Computed values

With PBE0-D4//rev-vdW-DF2, we obtain for solid W(C4H6)(CO)4 (C4H6 has SMILES C=CC=C) (molecular crystal, space group P-1, 2 formula units per primitive cell, hypothetical packing copied from the Cr analogue) (remark: the same calculation in rev-vdW-DF2 missed its lab check on differences between like compounds; melting and decomposition are ignored; this method overstates metal-organics' vapor pressures, on average over tenfold) a base-10 logarithm of the vapor pressure in Pa at 0 °C of 0.9, a base-10 logarithm of the vapor pressure in Pa at 25 °C of 2.1, a base-10 logarithm of the vapor pressure in Pa at 50 °C of 3.2, a base-10 logarithm of the vapor pressure in Pa at 100 °C of 4.8 and a T_subl at p_sat = 1 Torr of 298 K.
With rev-vdW-DF2, we obtain for solid Zr2(NMe2)8 (molecular crystal, space group C2/c, 2 formula units per primitive cell, hypothetical packing copied from the Hf analogue) (remark: this method missed its lab check on differences between like compounds; melting and decomposition are ignored; this method overstates metal-organics' vapor pressures, on average over tenfold; a very soft mode may overstate the entropy and pressure; this functional's sublimation energies depend on the pseudopotentials) a base-10 logarithm of the vapor pressure in Pa at -25 °C of -1.0, a base-10 logarithm of the vapor pressure in Pa at 25 °C of 2.6, a base-10 logarithm of the vapor pressure in Pa at 75 °C of 5.1 and a T_subl at p_sat = 1 Torr of 290 K.
Calculations on solid Mo(C4H6F3O)4O (C4H6F3O has SMILES CC(C)([O-])C(F)(F)F) (molecular crystal, space group P-1, hypothetical packing copied from the W analogue) with PBE0-D4//rev-vdW-DF2 (remark: the same calculation in rev-vdW-DF2 missed its lab check on differences between like compounds; melting and decomposition are ignored; this method overstates metal-organics' vapor pressures, on average over tenfold; a very soft mode may overstate the entropy and pressure) yield a base-10 logarithm of the vapor pressure in Pa at 25 °C of 1.0, a base-10 logarithm of the vapor pressure in Pa at 75 °C of 3.3, a base-10 logarithm of the vapor pressure in Pa at 125 °C of 5.1, a base-10 logarithm of the vapor pressure in Pa at 175 °C of 6.5 and a T_subl at p_sat = 1 Torr of 321 K.
Calculations on solid-phase Zr(NO₃)₄ (molecular crystal, space group P21/c, 4 formula units per primitive cell, hypothetical packing copied from the Ti analogue) with r²SCAN-D4//rev-vdW-DF2 (remark: the same calculation in rev-vdW-DF2 missed its lab check on differences between like compounds; melting and decomposition are ignored) yield a base-10 logarithm of the vapor pressure in Pa at -25 °C of -0.3, a base-10 logarithm of the vapor pressure in Pa at 25 °C of 2.5, a base-10 logarithm of the vapor pressure in Pa at 75 °C of 4.4 and a T_subl at p_sat = 1 Torr of 290 K.
Calculations on solid C6H20N4Si (SMILES CN(C)N[Si](C)(C)NN(C)C) (molecular crystal, space group P-1, 2 formula units per primitive cell) with PBE0-D4//rev-vdW-DF2 (remark: the same calculation in rev-vdW-DF2 missed its lab check on differences between like compounds; melting and decomposition are ignored; a very soft mode may overstate the entropy and pressure) yield a base-10 logarithm of the vapor pressure in Pa at -25 °C of 2.0, a base-10 logarithm of the vapor pressure in Pa at 25 °C of 4.7, a base-10 logarithm of the vapor pressure in Pa at 75 °C of 6.6 and a T_subl at p_sat = 1 Torr of 249 K.
Calculations on solid-phase Re(C₅H₅)(CO)₃ (molecular crystal, space group P21/c, 4 formula units per primitive cell, hypothetical packing copied from the Mn analogue) with r²SCAN-D4//rev-vdW-DF2 (remark: the same calculation in rev-vdW-DF2 missed its lab check on differences between like compounds; melting and decomposition are ignored; this method overstates metal-organics' vapor pressures, on average over tenfold; a very soft mode may overstate the entropy and pressure) yield a base-10 logarithm of the vapor pressure in Pa at 25 °C of 0.9, a base-10 logarithm of the vapor pressure in Pa at 75 °C of 3.0, a base-10 logarithm of the vapor pressure in Pa at 125 °C of 4.5 and a T_subl at p_sat = 1 Torr of 326 K.
Calculations on solid In(C9H19N)(C3HF6O)3 (C9H19N has SMILES CC1(C)CCCC(C)(C)N1, C3HF6O has SMILES [O-]C(C(F)(F)F)C(F)(F)F) (molecular crystal, space group P21/c, 4 formula units per primitive cell) with rev-vdW-DF2 (remark: this method missed its lab check on differences between like compounds; melting and decomposition are ignored; this method overstates metal-organics' vapor pressures, on average over tenfold; a very soft mode may overstate the entropy and pressure; this functional's sublimation energies depend on the pseudopotentials) yield a base-10 logarithm of the vapor pressure in Pa at 25 °C of -4.1, a base-10 logarithm of the vapor pressure in Pa at 75 °C of -0.7, a base-10 logarithm of the vapor pressure in Pa at 125 °C of 1.9, a base-10 logarithm of the vapor pressure in Pa at 175 °C of 3.8 and a T_subl at p_sat = 1 Torr of 404 K.
Calculations on solid V(NMe2)4 (molecular crystal, space group P-1, 4 formula units per primitive cell) with r²SCAN+rVV10//rev-vdW-DF2 (remark: the same calculation in rev-vdW-DF2 missed its lab check on differences between like compounds; melting and decomposition are ignored) yield a base-10 logarithm of the vapor pressure in Pa at 0 °C of -0.8, a base-10 logarithm of the vapor pressure in Pa at 25 °C of 0.7, a base-10 logarithm of the vapor pressure in Pa at 50 °C of 1.9, a base-10 logarithm of the vapor pressure in Pa at 100 °C of 3.8 and a T_subl at p_sat = 1 Torr of 329 K.
With r²SCAN+rVV10//rev-vdW-DF2, we obtain for solid Pd(acac)2 (molecular crystal, space group P21/c, 2 formula units per primitive cell) (remark: the same calculation in rev-vdW-DF2 missed its lab check on differences between like compounds; melting and decomposition are ignored) a base-10 logarithm of the vapor pressure in Pa at 25 °C of -6.2, a base-10 logarithm of the vapor pressure in Pa at 100 °C of -1.5, a base-10 logarithm of the vapor pressure in Pa at 150 °C of 0.7, a base-10 logarithm of the vapor pressure in Pa at 200 °C of 2.4 and a T_subl at p_sat = 1 Torr of 465 K.
With rev-vdW-DF2, we obtain for solid Sn(Me)Cl3 (molecular crystal, space group Pna21) (remark: this method missed its lab check on differences between like compounds; melting and decomposition are ignored; this method overstates metal-organics' vapor pressures, on average over tenfold; this functional's sublimation energies depend on the pseudopotentials) a base-10 logarithm of the vapor pressure in Pa at -25 °C of 0.2, a base-10 logarithm of the vapor pressure in Pa at 25 °C of 2.6, a base-10 logarithm of the vapor pressure in Pa at 75 °C of 4.3 and a T_subl at p_sat = 1 Torr of 287 K.
With rev-vdW-DF2, we obtain for solid Ru(C6H4F3S)(C5H5) (molecular crystal, space group P-1, 2 formula units per primitive cell) (remark: this method missed its lab check on differences between like compounds; melting and decomposition are ignored; this method overstates metal-organics' vapor pressures, on average over tenfold; this functional's sublimation energies depend on the pseudopotentials) a base-10 logarithm of the vapor pressure in Pa at 25 °C of 0.1, a base-10 logarithm of the vapor pressure in Pa at 75 °C of 2.4, a base-10 logarithm of the vapor pressure in Pa at 125 °C of 4.1 and a T_subl at p_sat = 1 Torr of 341 K.
Calculations on solid Zr(C4H9Se)2(C5H5)2 (C4H9Se has SMILES CC(C)(C)[Se-]) (molecular crystal, space group P41212, 4 formula units per primitive cell) with PBE0-D4//rev-vdW-DF2 (remark: the same calculation in rev-vdW-DF2 missed its lab check on differences between like compounds; melting and decomposition are ignored; this method overstates metal-organics' vapor pressures, on average over tenfold) yield a base-10 logarithm of the vapor pressure in Pa at 25 °C of -3.2, a base-10 logarithm of the vapor pressure in Pa at 150 °C of 2.9, a base-10 logarithm of the vapor pressure in Pa at 200 °C of 4.4, a base-10 logarithm of the vapor pressure in Pa at 250 °C of 5.6 and a T_subl at p_sat = 1 Torr of 402 K.